Simulation summary

V_O complex with 2 N replacing 2 neighboring O, near the a-HfO2/a-In2O3 interface, 2.0 Å into the amorphous HfO2 from interface 1 by HISS (remark: one site in one model; a metastable level in HSE06; the defect moves or rebonds away from this site; a nearby site is lower; a lower state of another sort isn't counted; includes a wider rearrangement of the stack; an unsure charge correction; the same calculation in HSE06 missed its lab check) → transition level above valence band of amorphous In2O3 (+6/+5) 2.91 eV